Task: estimate the DFT-r2SCAN result for an In atom (with a share of the trapped electrons; neighbours O at 2.15, 2.18, 2.19 and 2.28 Å; nearest metal In at 2.81 Å; 3.21 Å from the defect) at interstitial H (charge -1; as a hydroxyl; nearest metals Ga at 2.3 Å, In at 2.4 Å, In at 2.6 Å, Zn at 2.7 Å and In at 2.7 Å) in amorphous 4:1:1 indium-gallium-zinc oxide (remark: a learned potential made the glass; metals trap two of the electrons, and in HSE06 such forms are almost never as stable as charge +1).
Answer: gain of s electrons in the atom's sphere (relative to the same atom without the defect) 0.13

Task: estimate the DFT-r2SCAN result for an In atom (with a share of the trapped electrons; neighbours O at 2.12, 2.14, 2.27 and 2.44 Å; nearest metal In at 2.81 Å; 1.73 Å from the defect) at an O vacancy (charge 0; the missing O was bonded to 2 In and 1 Zn; nearest metals In at 1.7 Å, In at 2.0 Å, Zn at 2.6 Å, Ga at 3.4 Å and Ga at 3.7 Å) in a-InGaZnO4 (remark: a learned potential made the glass).
Answer: gain of s electrons in the atom's sphere (relative to the same atom without the defect) 0.14

Task: estimate the DFT-r2SCAN result for a Zn atom (with a share of the trapped electrons; neighbours O at 1.89, 1.98 and 2.04 Å; nearest metal Ga at 2.38 Å; 3.44 Å from the defect) at an O vacancy holding one H (charge -1; as H on metal; the missing O was bonded to 1 In, 2 Ga and 1 Zn; nearest metals Zn at 1.8 Å, In at 2.2 Å, Ga at 2.4 Å, Ga at 3.1 Å and Zn at 3.4 Å) in amorphous 1:2:1 indium-gallium-zinc oxide (remark: a learned potential made the glass; it may ionize in a larger cell; metals trap two of the electrons, and in HSE06 such forms are almost never as stable as charge +1).
Answer: gain of s electrons in the atom's sphere (relative to the same atom without the defect) 0.11

Task: estimate the DFT-r2SCAN result for a Ga atom (with a share of the trapped electrons; neighbours O at 1.89, 1.91, 2.04 and 2.10 Å; nearest metal Ga at 2.45 Å; 2.42 Å from the defect) at interstitial H (charge -1; as a hydroxyl; nearest metals Ga at 2.4 Å, Zn at 2.7 Å, Ga at 2.9 Å, In at 3.1 Å and In at 3.2 Å) in amorphous 1:3:2 indium-gallium-zinc oxide (remark: a learned potential made the glass; metals trap two of the electrons, and in HSE06 such forms are almost never as stable as charge +1; includes a lasting rearrangement of the glass).
Answer: gain of s electrons in the atom's sphere (relative to the same atom without the defect) 0.06

Q: What does DFT-r2SCAN give for an In atom (with a share of the trapped electrons; neighbours O at 2.17, 2.21 and 2.30 Å; nearest metal In at 2.94 Å; 1.35 Å from the defect) at an O vacancy (charge 0; the missing O was bonded to 2 In and 1 Zn; nearest metals In at 1.4 Å, In at 2.1 Å, Zn at 2.2 Å, In at 3.2 Å and Zn at 3.3 Å) in amorphous 5:1:3 indium-gallium-zinc oxide (remark: a learned potential made the glass)?
A: The gain of s electrons in the atom's sphere (relative to the same atom without the defect) is 0.22.

Task: estimate the DFT-r2SCAN result for an In atom (with a share of the trapped electrons; neighbours O at 2.13, 2.14, 2.14 and 2.32 Å; nearest metal Ga at 2.61 Å; 4.18 Å from the defect) at interstitial H (charge -1; as a hydroxyl; nearest metals Zn at 2.3 Å, Ga at 2.3 Å, Zn at 2.6 Å, Zn at 2.7 Å and In at 2.7 Å) in amorphous 4:2:3 indium-gallium-zinc oxide (remark: a learned potential made the glass; metals trap two of the electrons, and in HSE06 such forms are almost never as stable as charge +1).
Answer: gain of s electrons in the atom's sphere (relative to the same atom without the defect) 0.11

Task: estimate the DFT-r2SCAN result for a Ga atom (with a share of the trapped electrons; neighbours O at 1.82, 2.00 and 2.01 Å; H at 2.18 Å; nearest metal Ga at 2.46 Å; 1.61 Å from the defect) at an O vacancy holding one H (charge -1; as H on metal; the missing O was bonded to 2 Ga and 1 Zn; nearest metals Ga at 1.6 Å, Ga at 1.7 Å, Zn at 2.1 Å, Zn at 2.6 Å and Zn at 3.5 Å) in Ga-Zn-O in the amorphous phase (Ga:Zn at. ratio 1:2) (remark: a learned potential made the glass; metals trap two of the electrons, and in HSE06 such forms are almost never as stable as charge +1).
Answer: gain of s electrons in the atom's sphere (relative to the same atom without the defect) 0.10

Q: What does DFT-r2SCAN give for an In atom (with a share of the trapped electrons; neighbours O at 2.15, 2.19, 2.32, 2.44 and 2.61 Å; nearest metal In at 2.83 Å; 2.63 Å from the defect) at interstitial H (charge -1; as a hydroxyl; nearest metals Ga at 2.3 Å, In at 2.4 Å, In at 2.6 Å, Zn at 2.7 Å and In at 2.9 Å) in amorphous 2:1:2 indium-gallium-zinc oxide (remark: a learned potential made the glass; metals trap two of the electrons, and in HSE06 such forms are almost never as stable as charge +1)?
A: The gain of s electrons in the atom's sphere (relative to the same atom without the defect) is 0.14.

Task: estimate the DFT-r2SCAN result for a Ga atom (with a share of the trapped electrons; neighbours O at 1.91, 1.93 and 2.07 Å; nearest metal Ga at 2.58 Å; 1.48 Å from the defect) at an O vacancy (charge 0; the missing O was bonded to 3 Ga; nearest metals Ga at 1.5 Å, Ga at 1.7 Å, Ga at 2.2 Å, Ga at 3.3 Å and Ga at 3.5 Å) in amorphous Ga2O3 (remark: a learned potential made the glass).
Answer: gain of s electrons in the atom's sphere (relative to the same atom without the defect) 0.12

Task: estimate the DFT-r2SCAN result for a Ga atom (with a share of the trapped electrons; neighbours O at 1.82, 1.88 and 1.89 Å; nearest metal Ga at 2.59 Å; 1.58 Å from the defect) at an O vacancy (charge 0; the missing O was bonded to 2 Ga and 1 Zn; nearest metals Ga at 1.4 Å, Ga at 1.6 Å, Zn at 1.7 Å, Zn at 3.3 Å and Zn at 3.4 Å) in Ga-Zn-O in the amorphous phase (Ga:Zn at. ratio 1:5) (remark: a learned potential made the glass).
Answer: gain of s electrons in the atom's sphere (relative to the same atom without the defect) 0.05

Task: estimate the DFT-r2SCAN result for an In atom (with a share of the trapped electrons; neighbours O at 2.19, 2.20, 2.27, 2.42 and 2.44 Å; nearest metal In at 2.97 Å; 2.66 Å from the defect) at interstitial H (charge -1; as a hydroxyl; nearest metals In at 2.5 Å, In at 2.7 Å, In at 2.7 Å, In at 2.7 Å and In at 2.8 Å) in In-Ga-O in the amorphous phase (In:Ga at. ratio 3:1) (remark: a learned potential made the glass; it may ionize in a larger cell; metals trap two of the electrons, and in HSE06 such forms are almost never as stable as charge +1).
Answer: gain of s electrons in the atom's sphere (relative to the same atom without the defect) 0.14

Q: What does DFT-r2SCAN give for an In atom (with a share of the trapped electrons; neighbours O at 2.15 and 2.55 Å; H at 2.34 Å; nearest metal Zn at 2.95 Å; 2.34 Å from the defect) at an O vacancy holding one H (charge -1; as H on metal; the missing O was bonded to 1 In, 1 Ga and 1 Zn; nearest metals In at 2.2 Å, In at 2.6 Å, Ga at 3.3 Å, Zn at 3.6 Å and Ga at 3.8 Å) in amorphous 2:1:1 indium-gallium-zinc oxide (remark: a learned potential made the glass; it may ionize in a larger cell; metals trap two of the electrons, and in HSE06 such forms are almost never as stable as charge +1; includes a lasting rearrangement of the glass)?
A: The gain of s electrons in the atom's sphere (relative to the same atom without the defect) is 0.42.

Task: estimate the DFT-r2SCAN result for a Zn atom (with a share of the trapped electrons; neighbours O at 1.91, 1.98 and 2.00 Å; nearest metal Zn at 2.46 Å; 4.1 Å from the defect) at interstitial H (charge -1; as a hydroxyl; nearest metals Zn at 2.4 Å, Zn at 2.5 Å, Zn at 2.5 Å, Zn at 2.5 Å and Zn at 2.6 Å) in In-Zn-O in the amorphous phase (In:Zn at. ratio 1:5) (remark: a learned potential made the glass; it may ionize in a larger cell; metals trap two of the electrons, and in HSE06 such forms are almost never as stable as charge +1).
Answer: gain of s electrons in the atom's sphere (relative to the same atom without the defect) 0.06

Q: What does DFT-r2SCAN give for an In atom (with a share of the trapped electrons; neighbours O at 2.08, 2.26, 2.30 and 2.30 Å; nearest metal Zn at 2.89 Å; 1.92 Å from the defect) at an O vacancy (charge 0; the missing O was bonded to 2 In and 1 Zn; nearest metals In at 1.7 Å, Zn at 1.8 Å, In at 1.9 Å, In at 3.3 Å and Zn at 3.3 Å) in amorphous 3:1:1 indium-gallium-zinc oxide (remark: a learned potential made the glass; it may ionize in a larger cell; includes a lasting rearrangement of the glass)?
A: The gain of s electrons in the atom's sphere (relative to the same atom without the defect) is 0.13.

Q: What does DFT-r2SCAN give for an In atom (with a share of the trapped electrons; neighbours O at 2.17, 2.25, 2.26 and 2.33 Å; nearest metal In at 3.12 Å; 1.92 Å from the defect) at an O vacancy (charge 0; the missing O was bonded to 3 In; nearest metals In at 1.9 Å, In at 2.4 Å, In at 3.1 Å, In at 3.7 Å and In at 3.8 Å) in a-In2O3 (remark: a learned potential made the glass; the structure isn't a minimum in HSE06; it may ionize in a larger cell; includes a lasting rearrangement of the glass)?
A: The gain of s electrons in the atom's sphere (relative to the same atom without the defect) is 0.18.

Q: What does DFT-r2SCAN give for an In atom (with a share of the trapped electrons; neighbours O at 2.19, 2.24, 2.25 and 2.55 Å; nearest metal Ga at 2.64 Å; 3.01 Å from the defect) at interstitial H (charge -1; as a hydroxyl; nearest metals Ga at 2.5 Å, In at 2.5 Å, Ga at 2.5 Å, Ga at 2.8 Å and In at 2.9 Å) in In-Ga-O in the amorphous phase (In:Ga at. ratio 1:5) (remark: a learned potential made the glass; metals trap two of the electrons, and in HSE06 such forms are almost never as stable as charge +1)?
A: The gain of s electrons in the atom's sphere (relative to the same atom without the defect) is 0.28.